Simulation summary

With r²SCAN+rVV10, we obtain for F-43m CdS(110) on Fm-3m KH(100) an interfacial work of separation of 0.733 J/m2, a shortest interatomic distance across the interface of 1.88 angstrom and an interfacial dipole of 3.61 eV.

Calculations on Mn5Si3-type Zr5Si3 (P63/mcm) with r²SCAN yield a modulus of rigidity of 89 GPa and a Young's modulus of 218 GPa. In experiments on Zr5Si3 (P63/mcm), the Young's modulus is 220 GPa.

Calculations on a lead iodide (0001) [4H polytype]/barium tritelluride (101) heterostructure with r²SCAN+rVV10 with HSE06 band edges yield a valence band step from BaTe3 to PbI2 of -0.887 eV and a conduction band step from BaTe3 to PbI2 of -0.0704 eV.

With r²SCAN+rVV10 with HSE06 band edges, we obtain for a Cs2HgO2(101)/monoclinic bismuth vanadate (110) heterostructure a valence band step from BiVO4 to Cs2HgO2 of 0.979 eV and a conduction band step from BiVO4 to Cs2HgO2 of 1.25 eV.

With r²SCAN+rVV10 with HSE06 band edges, we obtain for palladium disulfide/tin selenide bilayer a conduction band step from SnSe to PdS2 of -0.647 eV.

With r²SCAN+rVV10 with HSE06 band edges, we obtain for WSeTe on PtS2 (remark: this method failed a lab check: barrier for holes) a valence band step from WSeTe to PtS2 of -2.11 eV.

Calculations on a GST124(0001)/molybdenum diselenide (0001) heterostructure with r²SCAN+rVV10 with HSE06 band edges yield a valence band step from MoSe2 to GeSb2Te4 of 0.598 eV and a conduction band step from MoSe2 to GeSb2Te4 of -0.576 eV.

Calculations on a KPrS2(10-14)/barium stannate (110) heterostructure with r²SCAN+rVV10 with HSE06 band edges (remark: 4f levels left out) yield a valence band step from BaSnO3 to KPrS2 of 2.18 eV and a conduction band step from BaSnO3 to KPrS2 of 2.67 eV.